Calculations on the SiH2I* ⟶ SiHI* + H* dissociation on the mixed Ru/Si-terminated (110) facet of RuSi (CsCl type) with RPBE//rev-vdW-DF2 (remark: not checked against measurements) yield a ΔE_rxn (species adsorbed separately) of 0.17 eV. Calculations on the reaction Et2S2 → C2H5S* + C2H5S* (Et2S2 = diethyl disulfide) on pristine TiN(100) (1.16 nm² cell) with r2SCAN+rVV10 (remark: not checked against measurements) yield a reaction energy from the separated reactants to the adsorbed products, with the surface annealed of -3.01 eV. With RPBE//rev-vdW-DF2, we obtain for the formation of N(CH3)2* and SiCl2* from SiCl2N(CH3)2* on (021)-oriented C49-TiSi2 with silicon termination (axis convention a < c < b) (remark: not checked against measurements) a ΔE_rxn (species adsorbed separately) of -0.33 eV. With rev-vdW-DF2, we obtain for CoI* -> Co* + I* on CoAl(110) terminated by both Al and Co (remark: this method puts whole depositions too far uphill; the program warned about an electronic state) a ΔE_rxn (species adsorbed separately) of -0.26 eV. With r2SCAN+rVV10//rev-vdW-DF2, we obtain for the reaction MoHCp2* → MoH(Cp)* + (Cp)* on Mo(321) (remark: this method puts whole depositions too far uphill) a ΔE_rxn (species adsorbed separately) of -0.79 eV. With optB88-vdW//r2SCAN+rVV10, we obtain for the reaction RuO4 → RuO4* (between the inhibitors) at a full inhibitor layer of butanoic acid (bound by nPrCOOH → C4H7O2* + ½ H2; 6.1 per nm²) on clean Cu(111) surface (1.48 nm² cell) (remark: not checked against measurements; the inhibitors move aside, over an unknown barrier) a reaction energy from the separated reactants to the adsorbed products of -1.15 eV. Calculations on the reaction Mo(N(CH3)2)(NH3)* → Mo(NH3)* + N(CH3)2* on Mo/N-terminated β-Mo2N(001) with optB88-vdW//rev-vdW-DF2 (remark: this method puts whole depositions too far uphill) yield a ΔE_rxn (species adsorbed separately) of 0.52 eV. With r2SCAN+rVV10, we obtain for the reaction O-H* + O-MoO2Cl* → (O)2MoO2* + HCl (later ligand exchange; following O-H* + MoO2Cl2 → O-MoO2Cl* + HCl; the grafted Mo is bonded to two O and one OH of the surface) on hydroxylated monoclinic HfO2(001) with 7.6 bridging OH/nm² (1.06 nm² cell) (remark: not checked against measurements) a reaction energy including product desorption of 1.75 eV and an energy change of reaction to the separated products at the most favorable site identified of 1.33 eV. Calculations on the reaction [C6H4N3]* + Mo(CO)6 → [C6H4N3]Mo(CO)5* + CO at a full inhibitor layer of benzotriazole (bound by benzotriazole + OH* → C6H4N3* + H2O; 2.1 per nm²), less one molecule per cell, on a-SiO2 with an OH site density of 4.1 sites/nm² (1.45 nm² cell) with rev-vdW-DF2//r2SCAN+rVV10 (remark: not checked against measurements; one patch of a glass that a learned potential made; the reference layer relaxed to a lower form; the slab has a lower form) yield a reaction energy from the separated reactants to the adsorbed products of 0.36 eV and a reaction energy between isolated reactants and isolated products of 0.55 eV. Calculations on the etch step (*N)3Si(NH2) + H2O(g) → (*N)2Si(NH2)(OH) + *NH (H2O breaking the Si-N back bond) on amorphous Si3N4 with NH2 and NH surface densities of 4.3 and 4.3 nm⁻² (at the Si that starts bonded to N at 1.72, N at 1.75, N at 1.77 and N at 1.77 Å, whose 1.77 Å bond breaks, 1.16 nm² cell) with rev-vdW-DF2//r2SCAN+rVV10 (remark: not checked against measurements; its edge-sharing tetrahedra may be unusually reactive; one patch of a glass that a learned potential made; one site of one small amorphous model; the surface is metastable, as it has a lower form) yield a product energy relative to the separated reactants of 0.83 eV. With r2SCAN+rVV10, we obtain for the etch step *PtO + *O → PtO2(g) (the Pt is an adatom, and takes O from the terrace) on Pt(111) with a terrace O coverage of 3.7 nm⁻² (1.07 nm² cell) (remark: not checked against measurements; a structure isn't fully relaxed) a reaction energy to the adsorbed product in its most stable configuration found of -0.66 eV. With RPBE//rev-vdW-DF2, we obtain for N2(a) → 2 N(a) over Rh(211) (remark: not checked against measurements) a ΔE_rxn (species adsorbed separately) of 0.02 eV.